r2SCAN+D4 gives ZrTe2Se in P21/m (remark: only rough, in a semimetal) a ratio of the second-greatest to the greatest of the three principal plasma energies of 0.69.